LaPdAu4 (space group P-6m2) by PBEsol+SOC => vF,rms 0.53 ×10⁶ m/s, Allen–Dynes logarithmically averaged phonon energy 6.8 meV, λ-weighted rms phonon frequency √⟨ω²⟩ 8.9 meV, product λ⟨ω²⟩ of electron-phonon coupling strength and mean-square phonon energy 31 meV², phonon energy at which the cumulative electron-phonon coupling λ(ω) reaches half its total 6.4 meV, maximum phonon energy 27 meV
permingeatite (Cu3SbSe4) by PBEsol+SOC => vF,rms 0.37 ×10⁶ m/s, density of states at the Fermi level for both spins 0.30 per eV per atom, electron-phonon coupling parameter λep 0.27, transport electron-phonon coupling constant 0.27, phonon energy at 50% of the integrated transport EPC strength λtr 8.8 meV, phonon energy at which the cumulative resistivity at 77 K reaches 50% of its total 7.8 meV
La6Sn3O2 (space group I4/mmm) by r2SCAN => vF,rms 0.32 ×10⁶ m/s, Allen–Dynes logarithmically averaged phonon energy 13 meV, λ-weighted rms phonon frequency √⟨ω²⟩ 18 meV, product λ⟨ω²⟩ of electron-phonon coupling strength and mean-square phonon energy 120 meV², phonon energy at which the cumulative electron-phonon coupling λ(ω) reaches half its total 12 meV, maximum phonon energy 40 meV
Zr7As4 (space group C2/m) by PBEsol => vF,rms 0.21 ×10⁶ m/s, Allen–Dynes logarithmically averaged phonon energy 16 meV, λ-weighted rms phonon frequency √⟨ω²⟩ 19 meV, product λ⟨ω²⟩ of electron-phonon coupling strength and mean-square phonon energy 160 meV², phonon energy at which the cumulative electron-phonon coupling λ(ω) reaches half its total 17 meV, maximum phonon energy 36 meV
TaW (space group P21/m) by r2SCAN => vF,rms 0.68 ×10⁶ m/s, Allen–Dynes logarithmically averaged phonon energy 15 meV, λ-weighted rms phonon frequency √⟨ω²⟩ 18 meV, product λ⟨ω²⟩ of electron-phonon coupling strength and mean-square phonon energy 130 meV², phonon energy at which the cumulative electron-phonon coupling λ(ω) reaches half its total 18 meV, maximum phonon energy 26 meV
bcc vanadium by r2SCAN => vF,rms 0.46 ×10⁶ m/s, Allen–Dynes logarithmically averaged phonon energy 15 meV, λ-weighted rms phonon frequency √⟨ω²⟩ 20 meV, product λ⟨ω²⟩ of electron-phonon coupling strength and mean-square phonon energy 700 meV², phonon energy at which the cumulative electron-phonon coupling λ(ω) reaches half its total 20 meV, maximum phonon energy 34 meV
AuBe5-type ZrCu5 by r2SCAN => vF,rms 0.39 ×10⁶ m/s, Allen–Dynes logarithmically averaged phonon energy 16 meV, λ-weighted rms phonon frequency √⟨ω²⟩ 18 meV, product λ⟨ω²⟩ of electron-phonon coupling strength and mean-square phonon energy 150 meV², phonon energy at which the cumulative electron-phonon coupling λ(ω) reaches half its total 16 meV, maximum phonon energy 44 meV
Y3Ru (space group Pnma) by r2SCAN => vF,rms 0.24 ×10⁶ m/s, Allen–Dynes logarithmically averaged phonon energy 10 meV, λ-weighted rms phonon frequency √⟨ω²⟩ 12 meV, product λ⟨ω²⟩ of electron-phonon coupling strength and mean-square phonon energy 57 meV², phonon energy at which the cumulative electron-phonon coupling λ(ω) reaches half its total 11 meV, maximum phonon energy 24 meV
α-pentatantalum trisilicide (space group I4/mcm) by r2SCAN => vF,rms 0.30 ×10⁶ m/s, Allen–Dynes logarithmically averaged phonon energy 17 meV, λ-weighted rms phonon frequency √⟨ω²⟩ 21 meV, product λ⟨ω²⟩ of electron-phonon coupling strength and mean-square phonon energy 200 meV², phonon energy at which the cumulative electron-phonon coupling λ(ω) reaches half its total 16 meV, maximum phonon energy 51 meV
zirconium tin carbide MAX phase by r2SCAN => vF,rms 0.69 ×10⁶ m/s, Allen–Dynes logarithmically averaged phonon energy 20 meV, λ-weighted rms phonon frequency √⟨ω²⟩ 30 meV, product λ⟨ω²⟩ of electron-phonon coupling strength and mean-square phonon energy 330 meV², phonon energy at which the cumulative electron-phonon coupling λ(ω) reaches half its total 21 meV, maximum phonon energy 70 meV
Zr5C3N2 (space group R-3m) by r2SCAN => vF,rms 0.88 ×10⁶ m/s, Allen–Dynes logarithmically averaged phonon energy 39 meV, λ-weighted rms phonon frequency √⟨ω²⟩ 48 meV, product λ⟨ω²⟩ of electron-phonon coupling strength and mean-square phonon energy 920 meV², phonon energy at which the cumulative electron-phonon coupling λ(ω) reaches half its total 37 meV, maximum phonon energy 82 meV
TiW3 (space group Immm) by r2SCAN => vF,rms 0.52 ×10⁶ m/s, Allen–Dynes logarithmically averaged phonon energy 19 meV, λ-weighted rms phonon frequency √⟨ω²⟩ 23 meV, product λ⟨ω²⟩ of electron-phonon coupling strength and mean-square phonon energy 200 meV², phonon energy at which the cumulative electron-phonon coupling λ(ω) reaches half its total 20 meV, maximum phonon energy 38 meV
C40 niobium disilicide (space group P6422) by r2SCAN => vF,rms 0.45 ×10⁶ m/s, Allen–Dynes logarithmically averaged phonon energy 29 meV, λ-weighted rms phonon frequency √⟨ω²⟩ 32 meV, product λ⟨ω²⟩ of electron-phonon coupling strength and mean-square phonon energy 370 meV², phonon energy at which the cumulative electron-phonon coupling λ(ω) reaches half its total 28 meV, maximum phonon energy 51 meV
Sr2PdAu3Al4 (space group P-4m2) by r2SCAN => vF,rms 0.65 ×10⁶ m/s, Allen–Dynes logarithmically averaged phonon energy 10 meV, λ-weighted rms phonon frequency √⟨ω²⟩ 17 meV, product λ⟨ω²⟩ of electron-phonon coupling strength and mean-square phonon energy 140 meV², phonon energy at which the cumulative electron-phonon coupling λ(ω) reaches half its total 8.9 meV, maximum phonon energy 36 meV
gold (Au) (space group Fm-3m) by r2SCAN => vF,rms 1.44 ×10⁶ m/s, Allen–Dynes logarithmically averaged phonon energy 8.6 meV, λ-weighted rms phonon frequency √⟨ω²⟩ 10 meV, product λ⟨ω²⟩ of electron-phonon coupling strength and mean-square phonon energy 21 meV², phonon energy at which the cumulative electron-phonon coupling λ(ω) reaches half its total 8.8 meV, maximum phonon energy 18 meV
Sr4Pd5P5 (space group Cmcm) by PBEsol => vF,rms 0.48 ×10⁶ m/s, Allen–Dynes logarithmically averaged phonon energy 17 meV, λ-weighted rms phonon frequency √⟨ω²⟩ 21 meV, product λ⟨ω²⟩ of electron-phonon coupling strength and mean-square phonon energy 160 meV², phonon energy at which the cumulative electron-phonon coupling λ(ω) reaches half its total 16 meV, maximum phonon energy 46 meV
Ti3TaC4 (space group Pm-3m) by r2SCAN => vF,rms 0.72 ×10⁶ m/s, Allen–Dynes logarithmically averaged phonon energy 42 meV, λ-weighted rms phonon frequency √⟨ω²⟩ 54 meV, product λ⟨ω²⟩ of electron-phonon coupling strength and mean-square phonon energy 1100 meV², phonon energy at which the cumulative electron-phonon coupling λ(ω) reaches half its total 41 meV, maximum phonon energy 100 meV
ScNiGe (space group Pnma) by r2SCAN => vF,rms 0.41 ×10⁶ m/s, Allen–Dynes logarithmically averaged phonon energy 17 meV, λ-weighted rms phonon frequency √⟨ω²⟩ 20 meV, product λ⟨ω²⟩ of electron-phonon coupling strength and mean-square phonon energy 140 meV², phonon energy at which the cumulative electron-phonon coupling λ(ω) reaches half its total 18 meV, maximum phonon energy 36 meV
In4As3S (space group I-42m) by r2SCAN => vF,rms 0.71 ×10⁶ m/s, Allen–Dynes logarithmically averaged phonon energy 9.3 meV, λ-weighted rms phonon frequency √⟨ω²⟩ 15 meV, product λ⟨ω²⟩ of electron-phonon coupling strength and mean-square phonon energy 94 meV², phonon energy at which the cumulative electron-phonon coupling λ(ω) reaches half its total 7.2 meV, maximum phonon energy 27 meV
tetratin triphosphide (Sn4P3) (space group R-3m) by r2SCAN => vF,rms 0.87 ×10⁶ m/s, Allen–Dynes logarithmically averaged phonon energy 16 meV, λ-weighted rms phonon frequency √⟨ω²⟩ 20 meV, product λ⟨ω²⟩ of electron-phonon coupling strength and mean-square phonon energy 180 meV², phonon energy at which the cumulative electron-phonon coupling λ(ω) reaches half its total 20 meV, maximum phonon energy 31 meV
ThRhSi3 (space group I4mm) by r2SCAN => vF,rms 0.58 ×10⁶ m/s, Allen–Dynes logarithmically averaged phonon energy 19 meV, λ-weighted rms phonon frequency √⟨ω²⟩ 25 meV, product λ⟨ω²⟩ of electron-phonon coupling strength and mean-square phonon energy 270 meV², phonon energy at which the cumulative electron-phonon coupling λ(ω) reaches half its total 17 meV, maximum phonon energy 51 meV
Zr5GeSb3 (space group P63/mcm) by r2SCAN => vF,rms 0.36 ×10⁶ m/s, Allen–Dynes logarithmically averaged phonon energy 16 meV, λ-weighted rms phonon frequency √⟨ω²⟩ 18 meV, product λ⟨ω²⟩ of electron-phonon coupling strength and mean-square phonon energy 130 meV², phonon energy at which the cumulative electron-phonon coupling λ(ω) reaches half its total 17 meV, maximum phonon energy 34 meV
NdCuSb2 (space group P4/nmm) by r2SCAN => vF,rms 0.85 ×10⁶ m/s, Allen–Dynes logarithmically averaged phonon energy 9.4 meV, λ-weighted rms phonon frequency √⟨ω²⟩ 12 meV, product λ⟨ω²⟩ of electron-phonon coupling strength and mean-square phonon energy 64 meV², phonon energy at which the cumulative electron-phonon coupling λ(ω) reaches half its total 12 meV, maximum phonon energy 22 meV
A15 W3Si by PBEsol+SOC => vF,rms 0.67 ×10⁶ m/s, Allen–Dynes logarithmically averaged phonon energy 18 meV, λ-weighted rms phonon frequency √⟨ω²⟩ 20 meV, product λ⟨ω²⟩ of electron-phonon coupling strength and mean-square phonon energy 190 meV², phonon energy at which the cumulative electron-phonon coupling λ(ω) reaches half its total 16 meV, maximum phonon energy 41 meV
ZrAgSn2 (space group P4/nmm) by PBEsol+SOC => vF,rms 0.49 ×10⁶ m/s, Allen–Dynes logarithmically averaged phonon energy 14 meV, λ-weighted rms phonon frequency √⟨ω²⟩ 16 meV, product λ⟨ω²⟩ of electron-phonon coupling strength and mean-square phonon energy 100 meV², phonon energy at which the cumulative electron-phonon coupling λ(ω) reaches half its total 16 meV, maximum phonon energy 24 meV
SrAuSi3 (space group I4mm) by PBEsol+SOC => vF,rms 0.83 ×10⁶ m/s, Allen–Dynes logarithmically averaged phonon energy 19 meV, λ-weighted rms phonon frequency √⟨ω²⟩ 26 meV, product λ⟨ω²⟩ of electron-phonon coupling strength and mean-square phonon energy 280 meV², phonon energy at which the cumulative electron-phonon coupling λ(ω) reaches half its total 18 meV, maximum phonon energy 45 meV
Sc6Te2S (space group C2/m) by r2SCAN => vF,rms 0.25 ×10⁶ m/s, Allen–Dynes logarithmically averaged phonon energy 17 meV, λ-weighted rms phonon frequency √⟨ω²⟩ 20 meV, product λ⟨ω²⟩ of electron-phonon coupling strength and mean-square phonon energy 160 meV², phonon energy at which the cumulative electron-phonon coupling λ(ω) reaches half its total 18 meV, maximum phonon energy 47 meV
Pd3Te4 (space group Fd-3m) by r2SCAN => vF,rms 0.46 ×10⁶ m/s, Allen–Dynes logarithmically averaged phonon energy 10 meV, λ-weighted rms phonon frequency √⟨ω²⟩ 13 meV, product λ⟨ω²⟩ of electron-phonon coupling strength and mean-square phonon energy 80 meV², phonon energy at which the cumulative electron-phonon coupling λ(ω) reaches half its total 11 meV, maximum phonon energy 24 meV
BaCu2Ga (space group R-3m) by r2SCAN => vF,rms 0.73 ×10⁶ m/s, Allen–Dynes logarithmically averaged phonon energy 8.5 meV, λ-weighted rms phonon frequency √⟨ω²⟩ 11 meV, product λ⟨ω²⟩ of electron-phonon coupling strength and mean-square phonon energy 63 meV², phonon energy at which the cumulative electron-phonon coupling λ(ω) reaches half its total 7.7 meV, maximum phonon energy 30 meV
PdAuBi2 (space group P-3m1) by PBEsol+SOC => vF,rms 0.81 ×10⁶ m/s, Allen–Dynes logarithmically averaged phonon energy 7.4 meV, λ-weighted rms phonon frequency √⟨ω²⟩ 9.0 meV, product λ⟨ω²⟩ of electron-phonon coupling strength and mean-square phonon energy 39 meV², phonon energy at which the cumulative electron-phonon coupling λ(ω) reaches half its total 7.7 meV, maximum phonon energy 22 meV
Cu2As (space group P4/nmm) by r2SCAN => vF,rms 0.82 ×10⁶ m/s, Allen–Dynes logarithmically averaged phonon energy 11 meV, λ-weighted rms phonon frequency √⟨ω²⟩ 14 meV, product λ⟨ω²⟩ of electron-phonon coupling strength and mean-square phonon energy 85 meV², phonon energy at which the cumulative electron-phonon coupling λ(ω) reaches half its total 12 meV, maximum phonon energy 29 meV
BiPtSe (space group P213) by r2SCAN => vF,rms 0.46 ×10⁶ m/s, Allen–Dynes logarithmically averaged phonon energy 11 meV, λ-weighted rms phonon frequency √⟨ω²⟩ 14 meV, product λ⟨ω²⟩ of electron-phonon coupling strength and mean-square phonon energy 87 meV², phonon energy at which the cumulative electron-phonon coupling λ(ω) reaches half its total 12 meV, maximum phonon energy 21 meV